wurtzite gallium(III) nitride (P6₃mc), complex formed by substitutional Mg on the Ga site and substitutional Fe on the Ga site, charge -1, spin 5/2, about Cs symmetry, nucleus: Ga with 4 N at 1.94 to 1.95 Å, 3.18 Å from the atom with the most spin; HSE06; ⁶⁹Ga nuclear quadrupole coupling eQV_zz/h: -1.37 MHz; quadrupole asymmetry parameter: 0.28; atomic spin population (Voronoi partitioning): 0.008 electrons; l = 0 projected spin population in the atom's PAW sphere: 0.002 electrons; p-orbital spin population in the atom's PAW sphere: 0.004 electrons; d-orbital spin population in the atom's PAW sphere: 0.003 electrons